First-principles data

Compound, System, Functional, Remark, Result
gaseous PtF6, name: platinum hexafluoride, r2SCAN-D4//ωB97X-D3(BJ), not checked against measurements, adiabatic ionization energy (AIE) 12.88 eV; vertical EA 5.86 eV; adiabatic EA 6.11 eV; anion VDE 6.21 eV
gaseous GaMe2(CH2SiMe3), name: dimethyl(trimethylsilylmethyl)gallium, ωB97M-V//ωB97X-D3(BJ), not checked against measurements, adiabatic ionization energy (AIE) 8.14 eV
gaseous AsH(NEtMe), name: (ethylmethylamido)hydridoarsenic, ωB97M-V//ωB97X-D3(BJ), not checked against measurements, adiabatic ionization energy (AIE) 6.66 eV
gaseous ZnO, name: zinc monoxide, B2GP-PLYP-D3(BJ)//ωB97X-D3(BJ), not checked against measurements; the neutral has a lower form, adiabatic ionization energy (AIE) 8.90 eV; vertical EA 2.10 eV
gaseous ZnMe(iPr), name: isopropyl(methyl)zinc, B2GP-PLYP-D3(BJ)//ωB97X-D3(BJ), not checked against measurements, adiabatic ionization energy (AIE) 8.00 eV
gaseous C4H7N (SMILES C1=NCCC1), -, ωB97M-V//ωB97X-D3(BJ), not checked against measurements, adiabatic ionization energy (AIE) 9.13 eV
gaseous BMeF, name: fluoro(methyl)boron, ωB97M-V//ωB97X-D3(BJ), -, adiabatic ionization energy (AIE) 6.77 eV
gaseous Mo(NMe2)3, name: tris(dimethylamido)molybdenum, PBE0-D3(BJ)//ωB97X-D3(BJ), not checked against measurements; a ground state's spin is unsure, adiabatic ionization energy (AIE) 5.66 eV
gaseous BFI2, name: fluorodiiodoborane, CCSD(T)//ωB97X-D3(BJ), not checked against measurements, adiabatic IP (cation undergoes rearrangement) 9.60 eV; adiabatic EA 0.88 eV; anion VDE 2.00 eV
gaseous CClBrI2, name: bromochlorodiiodomethane, CCSD(T)//ωB97X-D3(BJ), not checked against measurements, adiabatic IP (cation undergoes rearrangement) 9.20 eV; vertical EA 1.10 eV; adiabatic EA 1.84 eV; anion VDE 2.56 eV
gaseous SiF(NEtMe), name: (ethylmethylamido)fluorosilicon, ωB97M-V//ωB97X-D3(BJ), not checked against measurements, adiabatic ionization energy (AIE) 8.62 eV
gaseous VOCl3, name: trichlorooxovanadium, B2GP-PLYP-D3(BJ)//ωB97X-D3(BJ), not checked against measurements, adiabatic ionization energy (AIE) 11.50 eV; vertical EA 2.27 eV; adiabatic EA 2.92 eV; anion VDE 3.17 eV
gaseous BCl2(NHtBu), name: (tert-butylamino)dichloroborane, ωB97M-V//ωB97X-D3(BJ), not checked against measurements, adiabatic ionization energy (AIE) 9.33 eV
gaseous Ga(NH2), name: amidogallium, CCSD(T)//ωB97X-D3(BJ), not checked against measurements, adiabatic ionization energy (AIE) 8.59 eV
gaseous PCl2(NEt2), name: dichloro(diethylamino)phosphine, PBE0-D3(BJ)//ωB97X-D3(BJ), not checked against measurements; the ion is at best metastable, adiabatic ionization energy (AIE) 8.22 eV
gaseous ZnEt(AsH3), name: (arsine)(ethyl)zinc, ωB97M-V//ωB97X-D3(BJ), not checked against measurements, adiabatic ionization energy (AIE) 5.40 eV
gaseous BMe2(NSi2H6), name: (disilylamino)dimethylborane, PBE0-D3(BJ)//ωB97X-D3(BJ), not checked against measurements, adiabatic ionization energy (AIE) 8.72 eV
gaseous NiCl2(OMe2), name: dichloro(dimethyl ether)nickel, PBE0-D3(BJ)//ωB97X-D3(BJ), not checked against measurements; a ground state's spin is unsure, adiabatic ionization energy (AIE) 9.59 eV
gaseous CCl2I, name: dichloroiodomethyl radical, ωB97M-V//ωB97X-D3(BJ), -, adiabatic ionization energy (AIE) 7.78 eV
gaseous NiO2, name: nickel dioxide, ωB97M-V//ωB97X-D3(BJ), a ground state's spin is unsure; spin-contaminated, adiabatic ionization energy (AIE) 10.68 eV
gaseous RuBr2(CO), name: dibromo(carbonyl)ruthenium, CCSD(T)//ωB97X-D3(BJ), not checked against measurements; a ground state's spin is unsure, adiabatic ionization energy (AIE) 8.99 eV
gaseous TiCl(NEtMe), name: chloro(ethylmethylamido)titanium, ωB97M-V//ωB97X-D3(BJ), not checked against measurements, adiabatic ionization energy (AIE) 6.36 eV
gaseous SCl2, name: sulfur dichloride, r2SCAN-D4//ωB97X-D3(BJ), -, adiabatic ionization energy (AIE) 9.19 eV
gaseous W(iPr)F5, name: pentafluoro(isopropyl)tungsten, B2GP-PLYP-D3(BJ)//ωB97X-D3(BJ), not checked against measurements; DFT may falsely share the charge between the ion's pieces, adiabatic ionization potential (cation consists of loosely bound fragments) 8.79 eV